Computed values

Formula & System & Functional & Remark & Result \\
\hline
adsorbate-free Mo(110) & surface Mo atom (bonded to 10 Mo, and to 2 C and O of the adsorbate; 0.3 Å above the adsorbate-free surface's top heavy atom) beside the adsorbed product of the step W(CO)5* → W(CO)4* + CO* (earlier: W(CO)6 dissociates at its bond to CO), 0.89 nm⁻² coverage & RPBE ΔSCF on r2SCAN+rVV10 geometries & its lab check passed, but had no case like this; the product may have lower forms & Mo 3d5/2 core-level binding energy (CLBE, Fermi-level reference, aligned to one measured peak) 228.14 eV; ΔBE(Mo 3d5/2) vs. the substrate peak 0.24 eV \\
amorphous SiO2 with a surface OH density of 4.1 nm⁻² & Mo atom (in a molecule with no bond to the surface; bonded to 12 C) of intact adsorbed Mo(C6H6)2, 0.69 nm⁻² coverage & PBEsol ΔSCF on r2SCAN+rVV10 geometries & its lab check passed, but had no case like this; one small patch, and a learned potential made the glass; the surface is metastable, as it has a lower form; its calibration, in a metal, may not carry over; less sure for a transition metal in a compound & binding energy E_b of the molybdenum 3d5/2 level with respect to the vacuum level of the surface without adsorbates (calibrated to one measured line) 232.74 eV \\
monoclinic HfO2(010) between Mo(110) electrodes & Mo atom (bonded to 1 O at 2.16 Å and 8 Mo at 2.61 to 3.13 Å; in the electrode's outer plane) in a stack & LAK ΔSCF on r2SCAN geometries & atoms' shifts narrowly missed their lab check; one small model of the interface & Mo 3d5/2 core-electron binding energy (CEBE) from the Fermi level, with one-line calibration to experiment 227.99 eV; Mo 3d BE shift vs. the electrode-interior average -0.19 eV \\